Calculations on CdZn$_3$In$_4$ (space group I4/mmm, #139) with r2SCAN+rVV10 yield a calculated band gap of 0.00 eV.
Calculations on Rb2PdTeS (space group Imm2) with DFT-HSE06 yield a calculated band gap of 1.63 eV.
With DFT-HSE06, we obtain for Sr$_6$ScGa(BO$_3$)$_6$ (space group R$\bar{3}$, #148) a calculated band gap of 6.73 eV.
With DFT-r2SCAN, we obtain for olivine-type calcium orthogermanate a calculated band gap of 4.29 eV.
Calculations on SrIn2P2 (space group P63/mmc) with DFT-HSE06 yield a calculated band gap of 1.02 eV.
Calculations on TaOBr3 (space group P21/m) with DFT-HSE06 yield a calculated band gap of 3.54 eV.
With an optimally tuned hybrid with spin-orbit coupling, we obtain for ZnIn2GeN4 (space group I-4) a calculated band gap of 1.51 eV.
With DFT-HSE06, we obtain for HgZn$_2$Be$_7$Te$_{10}$ (space group C2, #5) a calculated band gap of 2.40 eV.
Calculations on MgAl2Ti3O10 (space group Cm) with DFT-HSE06 yield a calculated band gap of 4.31 eV.
Calculations on sodium sulfite (space group P$\bar{3}$, #147) with HSE06+D3 yield a calculated band gap of 6.52 eV.
Calculations on Mn$_5$TiO$_{12}$ (space group Cmmm, #65) with DFT-HSE06 yield a calculated band gap of 1.83 eV.
Calculations on CsSrAsSe$_4$ (space group Pnma, #62) with DFT-HSE06 yield a calculated band gap of 2.16 eV.